First-principles data

At the rev-vdW-DF2 level, Mo(N(CH3)2)4 adsorbed on Mo(110) precovered with 3.4 C2H5 per nm² (simulation cell of 1.75 nm² in the surface plane) shows a net charge of the adsorbed species by Bader analysis of -0.72 e, a ΔΦ (after minus before adsorption) of -0.25 eV and a highest unscaled harmonic adsorbate frequency ω_max of 3107 cm⁻¹.
According to rev-vdW-DF2, CC(C)O/Ru(10-15) has a net charge of the adsorbed species by Bader analysis of -1.43 e, a ΔWF on adsorption, 1.35 nm² per adsorbate of 0.17 eV and a highest unscaled harmonic adsorbate frequency ω_max of 1166 cm⁻¹.